Simulation summary

[DFT (r2SCAN)] Mn2VGe in Fm-3m: volume per atom = 13.9 Å³ per atom
[DFT (r2SCAN)] zirconium titanium antimonide (ZrTiSb) in I4/mmm, (114)-oriented surface: surface energy γ = 1.45 J/m²
[DD-RSH-CAM with spin-orbit coupling] Ag2Al2Te3S in C2: theoretical band gap = 2.40 eV
[DFT (r2SCAN)] V5Au in Cmmm (remark: with spin-orbit coupling): energy relative to competing phases = 32 meV/atom
[r²SCAN+rVV10] WSeS (0001) in P-3m1: surface energy γ = 0.19 J/m²
[DFT (r2SCAN)] strontium gallium telluride (SrGa2Te4) in Cccm: ρ = 5.18 g/cc, energy relative to competing phases = -20 meV/atom, cohesion energy = 3.26 eV per atom
[r²SCAN+U] titanium vanadium oxide (Ti2VO5) in C2/c, (10-1)-oriented surface: adsorption energy E_ads of CO on a surface metal or metalloid cation = -1.63 eV
[r²SCAN, against HSE06's band edges] BaAlBO4 in Cm, point defect Cu_Al: position of the defect's donor level below E_CBM = 5.00 eV, acceptor CTL w.r.t. VBM = 2.05 eV, energy separation between the deepest defect level and the nearest band edge = 2.35 eV